KLiNb₂O₆ (R3), -3% biaxial strain in the (0001) plane
functional: DFT-PBE
remark: doubtful
hole mass (harmonic mean over directions): 3.073 m_e

WMoO₆ (Pmn2₁), +1% biaxial strain in the (010) plane
functional: r2SCAN+rVV10
hole mass (harmonic mean over directions): 1.794 m_e
energy relative to the unstrained cell: 2.238 meV/atom
mean in-plane stress, positive in tension: 3.001 GPa

LuZnAlC₂ (P-4m2)
functional: optB88-vdW
hole mass (harmonic mean over directions): 0.567 m_e

ScFeCl₆, 2D sheet, -1% biaxial strain in its plane
functional: DFT-PBE
remark: doubtful
hole mass (harmonic mean over directions): 4.091 m_e

LuInO3 (R-3c)
functional: DFT-PBE
hole mass (harmonic mean over directions): 0.640 m_e

PbCdSSe (P3m1), +1% uniaxial strain along [11-20]
functional: DFT-PBEsol
hole mass (harmonic mean over directions): 0.470 m_e
energy relative to the unstrained cell: 0.428 meV/atom
uniaxial stress, positive in tension: 0.540 GPa

Ge₂As₂Te₅ (P-3m1)
functional: r2SCAN+rVV10
hole mass (harmonic mean over directions): 0.124 m_e

CO2 (P6222)
functional: DFT-PBE
remark: doubtful
hole mass (harmonic mean over directions): 1.821 m_e

Cd₄Se₂STe (Pmm2), +3% uniaxial strain along [100], other dimensions held
functional: DFT-r2SCAN
remark: doubtful
hole mass (harmonic mean over directions): 0.256 m_e

Mg2GeSiN4 (Pc), +1.6% uniaxial strain along [100]
functional: DFT-PBE
hole mass (harmonic mean over directions): 1.548 m_e

MgCdS₂ (R-3m), +0.75% biaxial strain in the (0001) plane
functional: TASK
remark: doubtful
hole mass (harmonic mean over directions): 0.721 m_e

HfTi₃O₈ (C2/m)
functional: GLLB-SC
hole mass (harmonic mean over directions): 2.408 m_e

double perovskite strontium nickel molybdate (I4/m), +3% uniaxial strain along [100], other dimensions held
functional: DFT-PBEsol
remark: doubtful
hole mass (harmonic mean over directions): 0.680 m_e

lanthanum aluminium oxide (LaAlO₃) (Imma), +3.6% biaxial strain in the (001) plane, other dimensions held
functional: DFT-r2SCAN
remark: doubtful
hole mass (harmonic mean over directions): 1.715 m_e

titanium(IV) oxide (TiO₂) (Fd-3m)
functional: DFT-PBE
remark: doubtful
hole mass (harmonic mean over directions): 1.317 m_e
measured: TiO2 (anatase, I41/amd): hole mass 0.8 m_e

NaCuH2Se2 (C2)
functional: DFT-r2SCAN
remark: doubtful: it relaxed to a cell whose proportions differ from the given one's by over 8%
hole mass (harmonic mean over directions): 1.742 m_e

InB3N4 (Imm2)
functional: r2SCAN+D3(BJ)-ATM
remark: doubtful: the gap is so narrow that the bands may be inverted
hole mass (harmonic mean over directions): 0.543 m_e

Sn₇ZnO₈ (Pmm2), -1.5% biaxial strain in the (001) plane
functional: r2SCAN+D3(BJ)
hole mass (harmonic mean over directions): 1.849 m_e
mean in-plane stress, positive in tension: -2.951 GPa

hafnium germanate (HfGeO₄) (Cmmm), +2% biaxial strain in the (001) plane
functional: DFT (LDA)
hole mass (harmonic mean over directions): 1.726 m_e
energy relative to the unstrained cell: 10.51 meV/atom
mean in-plane stress, positive in tension: 8.001 GPa

InAlO3 (P63/mmc), +2% biaxial strain in the (10-10) plane
functional: DFT (LDA)
remark: doubtful
hole mass (harmonic mean over directions): 1.528 m_e

BeAl₂P₂S (P-6m2), on the lattice of BeSc2P2S
functional: DFT-PBE
remark: doubtful
hole mass (harmonic mean over directions): 0.426 m_e

WMoSSe₃ (P3m1)
functional: TASK
hole mass (harmonic mean over directions): 0.801 m_e

Cs₅RbBr₆ (P2/m), -2.4% uniaxial strain along [100], other dimensions held
functional: PW91
remark: doubtful
hole mass (harmonic mean over directions): 1.311 m_e

defect chalcopyrite mercury gallium sulfide
functional: DFT-r2SCAN
hole mass (harmonic mean over directions): 0.465 m_e